With rSCAN, we obtain for MoW (space group Cmmm, no. 65) (remark: doubtful: it includes the strain energy of another functional's geometry) an energy relative to the Ama2 phase of -97.24 meV per atom.